{"compound": "MnP-type NiSi(010) with one adsorbed Al atom per cell", "system": "114 Å² surface cell", "method": "r2SCAN", "avg. Ni-Al bond length, deposit–substrate [Å]": 2.64, "avg. Si-Al bond length, deposit–substrate [Å]": 2.56}